Task: estimate the hybrid DFT (HSE06) result for a Ge dangling bond with two Ge back bonds and one O back bond near the Ge(001)/GeO₂ interface after H addition (0.8 Å deep in Ge, measured from interface 1) (remark: one site in one model; a lower structure may be missing; not checked against measurements).
Answer: BE w.r.t. interstitial H at 6.3 Å into Ge (BE > 0 if bound, EF = E_VBM of Ge) 1.95 eV, energy required to move the bound H to an interstitial site 6.3 Å into the Ge when the Fermi level lies at mid-gap of Ge 2.20 eV and energy released on capture of an interstitial H atom from 6.3 Å inside the Ge (EC − EF = 0 in Ge) 1.53 eV